crystal & symmetry & system & theory & remark & result \\
\hline
LaGe3 & R-3m & Si substituting for Ge (12-fold site), 11.1% Si & DFT-LDA & - & density of states N(E) averaged over approximately EF ± 0.4 eV 0.404 states/eV per atom \\
YCu11Zn & P-1 & - & DFT-LDA & - & density of states N(E) averaged over approximately EF ± 0.4 eV 0.366 states/eV per atom \\
Mg2ZrRh & P4mm & neutral Mg vacancy (13-fold site), 32-atom cell & DFT (PBEsol) & - & density of states N(E) averaged over approximately EF ± 0.4 eV 0.721 states/eV per atom \\
TiTaSn4 & I4/mcm & substitutional niobium on the titanium site, 1 of 4 replaced & hybrid DFT (HSE06) & - & density of states N(E) averaged over approximately EF ± 0.4 eV 0.429 states/eV per atom \\
PdSe2 & Pa-3 & V substituting for Pd, 1 in 8 & DFT-LDA & - & density of states N(E) averaged over approximately EF ± 0.4 eV 0.616 states/eV per atom \\
Mg2Tl & P31m & neutral hydrogen interstitial, 54-atom supercell & DFT (PBEsol) & - & density of states N(E) averaged over approximately EF ± 0.4 eV 0.367 states/eV per atom \\
SrPd6Si4 & P-6m2 & - & hybrid DFT (HSE06) & - & density of states N(E) averaged over approximately EF ± 0.4 eV 0.301 states/eV per atom \\
Ti2WMoTe8 & P-6m2 & - & DFT-LDA & - & density of states N(E) averaged over approximately EF ± 0.4 eV 0.447 states/eV per atom \\
HfTa2V3C6 & P4mm & neutral vanadium monovacancy (site 1 of 3), 48-atom supercell & DFT (PBEsol) & - & density of states N(E) averaged over approximately EF ± 0.4 eV 0.384 states/eV per atom \\
ZrTaC2 & P3m1 & substitutional hafnium on the tantalum site (site 2 of 3), 1 of 9 replaced & r²SCAN+SOC & - & density of states N(E) averaged over approximately EF ± 0.4 eV 0.245 states/eV per atom \\
MnAl2 & Fddd & neutral carbon interstitial, 24-atom supercell & DFT (r2SCAN) & doubtful & density of states N(E) averaged over approximately EF ± 0.4 eV 0.452 states/eV per atom; spin polarization P close to the Fermi level -27.54 %; total spin magnetic moment of the cell 10.8 μ_B; largest on-site spin moment 2.789 μ_B \\
TiNbNi2Si4 & P4mm & - & MS-PBEl & - & density of states N(E) averaged over approximately EF ± 0.4 eV 0.635 states/eV per atom \\